Computed values

Na2Cr2USe6 (C2/m) was studied in HSE, where its calculated Eg equals 1.50 eV. Sc₄Ti₂In₃N₃ (C2/c) was studied in r²SCAN, where its average Bader volume of Sc equals 10.7 Å³, its average Bader volume of Ti equals 11.2 Å³, its average Bader volume of In equals 28.9 Å³ and its average Bader volume of N equals 13.8 Å³. Y₆Te₂Se (C2/m) was studied in r2SCAN+rVV10, where its elastic modulus c46 equals -8.8 GPa. CaAg₂CuF₆ (P2₁/c) was studied in r2SCAN+U, where its average Bader volume of Ag equals 19.0 Å³, its average Bader volume of Ca equals 11.3 Å³, its average Bader volume of Cu equals 8.8 Å³ and its average Bader volume of F equals 13.2 Å³. Within r²SCAN, Gd₄Au₂O₉ (Pbcn) is found to have a shortest Au–O distance of 1.98 Å and a shortest Gd–O distance of 2.29 Å. BaCu₃ (P6₃/mmc) was studied in r²SCAN, where its NN Cu–Cu separation equals 2.47 Å and its shortest Ba–Cu distance equals 3.07 Å. CuWO₄ (P1̄) was studied in r2SCAN+U, where its Vzz at the Cu nucleus equals -16.1 ×10²¹ V/m², its ηQ(Cu) equals 0.03, its unsigned quadrupole coupling constant (QCC) of Cu equals 85.4 MHz, its max. NQR freq. (Cu) equals 42.7 MHz, its Vzz at the W nucleus equals 21.7 ×10²¹ V/m² and its ηQ(W) equals 0.94. NdNi₄Si (Cmmm) was studied in r²SCAN, where its Vzz at the Si nucleus equals 2.24 ×10²¹ V/m² and its ηQ(Si) equals 0.22. LiBaTe₂ (P4/nmm) was studied in HSE, where its calculated Eg equals 0.00 eV. Within HSE, C₈H₁₀O₈P₂U (P2₁/c) is found to have a calculated Eg of 3.04 eV. Within r2SCAN shifted to the HSE06 gap, Sr₃(BO₃)P (P6₃/mmc) is found to have a photon energy at which the direct absorption coefficient reaches 1 μm⁻¹ of 3.37 eV, a calculated absorption edge offset above Eg of 0.45 eV, a photon energy at which the direct absorption coefficient reaches 10 μm⁻¹ of 3.48 eV, an α_dir(589 nm) of 0.00 per μm and a limiting efficiency of a 0.5-micrometre-thick solar cell based on the direct absorption spectrum of 1.8 %. La₆PdSn₂ (P6̄2m) was studied in r²SCAN, where its N(EF) equals 0.90 per eV per atom. C₁₀H₈N₄ (P1̄) was studied in HSE, where its calculated direct gap Eg^dir equals 3.15 eV and its calculated SOC-corrected band gap equals 3.09 eV. Within r²SCAN, Hf₃NiPt₂GaAl₂ (Amm2) is found to have an unscreened Drude plasma energy of 3.35 eV, a smallest eigenvalue of the unscreened plasma frequency tensor of 0.86 eV, a lowest plasmon excitation energy of 16.79 eV, a solar absorptivity of the opaque material of 44 %, a luminous transmittance T_lum for a 10 nm thin film of 19 % and a bandwidth of hyperbolic dispersion of 0.49 eV. Within r2SCAN+rVV10, La₂LuSe₃ (P3̄m1) is found to have a resistivity × MFP, worst axis of 15.1 ×10⁻¹⁶ Ω m². Within r²SCAN, Sr₂Bi₃V₃O₁₄ (P1̄) is found to have an O 2p electron count per atom (filled states) of 4.9 and a normalized first moment of the occupied O 2p projected density of states about the VBM of -2.22 eV. Fr₂NbNiS₄ (Fddd) was studied in r2SCAN+rVV10, where its Ni 3d electron count per atom (filled states) equals 8.6, its normalized first moment of the occupied Ni 3d projected density of states about the VBM equals -1.83 eV, its Nb 4d electron count per atom (filled states) equals 4.0, its S 3p electron count per atom (filled states) equals 4.7 and its normalized first moment of the occupied S 3p projected density of states about the VBM equals -3.05 eV. As measured, KPO3 (phase not stated) has a refractive index of 1.465 (at 589 nm, in the basal plane). KPO3 (P21/c) was studied in r2SCAN shifted to the HSE06 gap, where its refractive index along the b axis at 589 nm equals 1.51, its refractive index at 589 nm in a direction 47° from the a axis equals 1.51 and its refractive index (589 nm, 22° from c) equals 1.53. Within r²SCAN, Sc₂PtAl (Pmm2) is found to have a Sc 3d electron count per atom (filled states) of 1.9, a barycentre of the filled part of the Sc 3d band referenced to the Fermi energy of -2.30 eV, a Pt 5d electron count per atom (filled states) of 8.9, a barycentre of the filled part of the Pt 5d band referenced to the Fermi energy of -3.75 eV, an Al 3p electron count per atom (filled states) of 2.6 and a barycentre of the filled part of the Al 3p band referenced to the Fermi energy of -2.66 eV. Within r²SCAN, Fe₁₂Ge₃As₂ (R32) is found to have an intraband plasma frequency of 2.62 eV, a √⟨v_F²⟩ of 2.36 ×10⁵ m/s, a product of electrical resistivity ρ and carrier mean free path λ of 22.2 ×10⁻¹⁶ Ω m², a minimum plasma frequency of 2.52 eV, a maximum Drude plasma frequency of 2.66 eV and a ρ × λ (best axis) of 21.8 ×10⁻¹⁶ Ω m². ThRh₂ (P6₃/mmc) was studied in r²SCAN, where its Vzz at the Th nucleus equals -28.8 ×10²¹ V/m², its ηQ(Th) equals 0.00, its unsigned quadrupole coupling constant (QCC) of Th equals 2165 MHz and its max. NQR freq. (Th) equals 649 MHz. Within r²SCAN, Eu₃Ga₂P₄ (C2/c) is found to have an ε″ (interband, 3 eV) of 9.8 and an ε″ (interband, 5 eV) of 12. CsInSe₂ (C2/c) was studied in r2SCAN+rVV10, where its electron effective mass for density of states calculations equals 0.25 m_0, its effective density of states for electrons at room temperature equals 3.2e+18 cm⁻³, its E_CB2 − E_CB1 equals 0.52 eV, its mh equals 1.4 m_0, its mdh* equals 6.0 m_0 and its hole effective density of states (Nv) at room temperature equals 3.6e+20 cm⁻³. Within r²SCAN, Ca2Rh2Ga3 (C2/m) is found to have a CIE L* of 74, an a* coordinate in CIELAB color space of 3, a CIELAB yellow-blue coordinate b* of 2 and a chroma C* of 4. CoRuP (P4/nmm) was studied in r²SCAN, where its unsigned quadrupole coupling constant (QCC) of Ru equals 124 MHz, its max. NQR freq. (Ru) equals 37.1 MHz, its Vzz at the P nucleus equals -2.81 ×10²¹ V/m² and its ηQ(P) equals 0.00. Ca₂In₃Si₂ (C2/m) was studied in r²SCAN, where its ε″ (interband, 0.5 eV) equals 85, its ε″ (interband, 0.75 eV) equals 40, its ε″ (interband, 1 eV) equals 33, its ε″ (interband, 1.25 eV) equals 32, its ε″ (interband, 1.5 eV) equals 30 and its ε″ (interband, 2 eV) equals 22. Within r²SCAN, Mg4Cu2Ga5 (P2/m) is found to have an elastic modulus c11 of 125 GPa, an elastic modulus c12 of 55.5 GPa, an elastic modulus c13 of 46.9 GPa, an elastic modulus c22 of 72.4 GPa, an elastic modulus c23 of 44.9 GPa and an elastic modulus c33 of 123 GPa. Within r²SCAN, Ni₃Pt₄Ga₂ (C2/m) is found to have a calculated Eg of 0.00 eV. ThH₂S (Pmmn) was studied in r2SCAN shifted to the HSE06 gap, where its na(589 nm) equals 2.93, its refractive index along the b axis at 589 nm equals 2.93 and its refractive index n in the crystallographic c direction at λ = 589 nm equals 2.98. Within r2SCAN+rVV10, C₄S₃Cl₄ (P1̄) is found to have a convex hull distance ΔE_hull of 218 meV per atom, an E_coh of 4.08 eV per atom and a D_calc of 2.12 g/cm^3. Rb₂PaNp₃O₁₂ (P1) was studied in r²SCAN, where its total spin magnetic moment with spin-orbit coupling equals 1.86 μB per formula unit. Within r2SCAN shifted to the HSE06 gap, NdYCrN₄ (P2₁/m) is found to have a long-wavelength refractive index of 2.72, a high-frequency dielectric constant ε∞ of 7.38, an index of refraction n for 589 nm light of 2.95, a double refraction at long wavelengths of 0.139, a double refraction for 589 nm light of 0.191 and a photon energy at which the direct absorption coefficient reaches 1 μm⁻¹ of 2.74 eV.